DFT results

LiCaUF8 (space group I-4) | r2SCAN+U | C$_{16}$ -10.4 GPa
Ag$_6$PaCl$_{12}$ (space group R$\bar{3}$) | r2SCAN+rVV10 | g(E$_F$) 0.48 per eV per atom